Calculated properties

## PtCaAs$_{2}$O$_{8}$ (C2/m, #12)
SevenNet-l3i5+D3(BJ) (machine-learned potential) results
remark: without LO-TO splitting
highest-frequency Γ mode without LO–TO splitting: 906 1/cm

## BiSnSe$_{3}$ (R$\bar{3}$, #148)
rev-vdW-DF2 results
remark: without LO-TO splitting
highest-frequency Γ mode without LO–TO splitting: 218 1/cm

## orthorhombic ScLaO$_{3}$, +0.8% biaxial strain in the (001) plane
PBEsol results
remark: without LO-TO splitting
highest-frequency Γ mode without LO–TO splitting: 650 1/cm

## NbZn2Ga (P4/mmm), -0.75% uniaxial strain along [100]
HSE06 results
remark: without LO-TO splitting
highest-frequency Γ mode without LO–TO splitting: 252 1/cm